Calculations on SrPb3Cu2O4F4 (Amm2) with r²SCAN yield a density of 7.763 g/cm³, a mean distance to the nearest neighbour of 2.268 Å, a lattice constant a of 5.611 Å, a lattice constant b of 5.619 Å, a lattice constant c of 13.25 Å and a mean distance from Sr to its 8 nearest neighbours of 2.557 Å.

Calculations on perovskite cadmium hafnate with r²SCAN yield a density of 9.084 g/cm³, a mean distance to the nearest neighbour of 2.117 Å, a lattice constant a of 5.661 Å, a lattice constant b of 7.961 Å, a lattice constant c of 5.499 Å and a mean distance from Hf to its 6 nearest neighbours of 2.079 Å.

With r²SCAN, we obtain for V4MoWNi2 (Cmmm) a density of 9.472 g/cm³, a mean distance to the nearest neighbour of 2.576 Å, a mean distance from Mo to its 14 nearest neighbours of 2.750 Å and a mean distance from W to its 14 nearest neighbours of 2.748 Å.

With HSE, we obtain for Cs2AlH3F2 (Amm2) a density of 3.352 g/cm³, a mean distance to the nearest neighbour of 2.094 Å, a lattice constant a of 3.939 Å, a lattice constant b of 9.122 Å, a lattice constant c of 9.206 Å and a mean distance from F to its nearest neighbour of 1.896 Å.

Calculations on Ga4NAsPSb (C2) with HSE yield a density of 5.454 g/cm³, a mean distance to the nearest neighbour of 2.181 Å, a mean distance from As to its 4 nearest neighbours of 2.456 Å and a mean distance from P to its 4 nearest neighbours of 2.378 Å.

With HSE, we obtain for Hf2Ti2Ni4Si3Ge (Cm) a density of 7.773 g/cm³, a mean distance to the nearest neighbour of 2.404 Å, a lattice constant a of 13.28 Å, a lattice constant b of 3.991 Å, a lattice constant c of 6.911 Å and a β of the conventional cell of 99.99 °.

Calculations on La2YAlO6 (P21/c) with r²SCAN yield a density of 6.224 g/cm³, a mean distance to the nearest neighbour of 2.059 Å, a lattice constant a of 5.654 Å, a lattice constant b of 5.729 Å, a lattice constant c of 9.794 Å and a β of the conventional cell of 124.6 °.

With r²SCAN, we obtain for Y5AgSeS3 (Cm) a density of 5.327 g/cm³, a mean distance to the nearest neighbour of 2.782 Å, a lattice constant a of 13.43 Å, a lattice constant b of 3.942 Å, a lattice constant c of 9.906 Å and a β of the conventional cell of 120.1 °.

With r²SCAN, we obtain for La8Si7Ge (Cm) a density of 5.502 g/cm³, a mean distance to the nearest neighbour of 2.835 Å, a lattice constant a of 12.20 Å, a lattice constant b of 8.012 Å, a lattice constant c of 9.203 Å and a β of the conventional cell of 112.1 °.

With r²SCAN, we obtain for Sr4TaNb3O14 (Amm2) a density of 5.565 g/cm³, a mean distance to the nearest neighbour of 2.042 Å, a lattice constant a of 5.712 Å, a lattice constant b of 3.970 Å, a lattice constant c of 27.21 Å and a mean distance from Ta to its 6 nearest neighbours of 1.990 Å.

Calculations on Zr4GaC (P4/mcc) with r²SCAN yield a density of 6.979 g/cm³, a mean distance to the nearest neighbour of 2.581 Å, a lattice constant a of 6.283 Å, a lattice constant c of 5.385 Å and a mean distance from C to its 10 nearest neighbours of 2.585 Å.

Calculations on Ta5Au (Cmmm) with r²SCAN yield a density of 17.20 g/cm³, a mean distance to the nearest neighbour of 2.807 Å, a lattice constant a of 4.633 Å, a lattice constant b of 13.48 Å, a lattice constant c of 3.407 Å and a mean distance from Ta to its 8 nearest neighbours of 2.844 Å.

Calculations on HfTi2Te5Se (Cc) with r2SCAN+D3(BJ) yield a density of 6.648 g/cm³, a mean distance to the nearest neighbour of 2.689 Å, a lattice constant a of 6.603 Å, a lattice constant b of 11.41 Å, a lattice constant c of 13.15 Å and a β of the conventional cell of 90.27 °.

With GGA-PBEsol, we obtain for PbSn5Se5S (Cm) a density of 6.490 g/cm³, a mean distance to the nearest neighbour of 2.925 Å, a lattice constant a of 7.271 Å, a lattice constant b of 12.60 Å, a lattice constant c of 7.273 Å and a β of the conventional cell of 109.5 °.

With r²SCAN, we obtain for NiCu4Ag2Zn (P4/mmm) a density of 9.441 g/cm³, a mean distance to the nearest neighbour of 2.612 Å, a lattice constant a of 5.321 Å, a lattice constant c of 3.690 Å, a mean distance from Cu to its 12 nearest neighbours of 2.644 Å and a mean distance from Ag to its 12 nearest neighbours of 2.644 Å.

With GGA-PBEsol, we obtain for La2AlGaO6 (P21/c) a density of 6.953 g/cm³, a mean distance to the nearest neighbour of 2.009 Å, a lattice constant a of 5.450 Å, a lattice constant b of 5.404 Å, a lattice constant c of 9.371 Å and a β of the conventional cell of 125.5 °.

Calculations on CsRb3TeSSe4 (Cm) with HSE yield a density of 3.885 g/cm³, a mean distance to the nearest neighbour of 2.822 Å, a lattice constant a of 11.27 Å, a lattice constant b of 8.016 Å, a lattice constant c of 8.195 Å and a β of the conventional cell of 92.38 °.

With r²SCAN, we obtain for Ga8P2As4BiSb (I-42m) a density of 5.449 g/cm³, a mean distance to the nearest neighbour of 2.466 Å, a lattice constant a of 5.751 Å, a lattice constant c of 23.04 Å, a mean distance from Sb to its 4 nearest neighbours of 2.599 Å and a mean distance from Bi to its 4 nearest neighbours of 2.652 Å.

Calculations on SrMn2SiGe (Cmcm) with r²SCAN yield a density of 4.899 g/cm³, a mean distance to the nearest neighbour of 2.702 Å, a lattice constant a of 6.091 Å, a lattice constant b of 10.91 Å, a lattice constant c of 6.085 Å and a mean distance from Ge to its 4 nearest neighbours of 2.594 Å.

With HSE06+D3, we obtain for Ga2AlInSe6 (Cm) a density of 5.131 g/cm³, a mean distance to the nearest neighbour of 2.436 Å, a lattice constant a of 20.13 Å, a lattice constant b of 3.851 Å, a lattice constant c of 6.305 Å and a β of the conventional cell of 91.20 °.

With r²SCAN, we obtain for ZrNiGa (P-62m) a density of 7.824 g/cm³, a mean distance to the nearest neighbour of 2.571 Å, a lattice constant a of 6.851 Å, a lattice constant c of 3.440 Å and a mean distance from Zr to its 11 nearest neighbours of 2.840 Å.

Calculations on TaTiCo6 (Cmmm) with GGA-PBEsol yield a density of 10.47 g/cm³, a mean distance to the nearest neighbour of 2.502 Å, a mean distance from Ti to its 12 nearest neighbours of 2.529 Å and a mean distance from Ta to its 12 nearest neighbours of 2.545 Å.

With r2SCAN+D3(BJ), we obtain for In3GaTe2Se2 (Pm) a density of 5.450 g/cm³, a mean distance to the nearest neighbour of 2.652 Å, a lattice constant a of 7.069 Å, a lattice constant b of 4.116 Å, a lattice constant c of 17.41 Å and a β of the conventional cell of 95.71 °.

With r²SCAN, we obtain for AlGaBi2O8 (Immm) a density of 7.735 g/cm³, a mean distance to the nearest neighbour of 1.960 Å, a lattice constant a of 6.393 Å, a lattice constant b of 6.513 Å, a lattice constant c of 6.627 Å and a mean distance from Ga to its 6 nearest neighbours of 2.000 Å.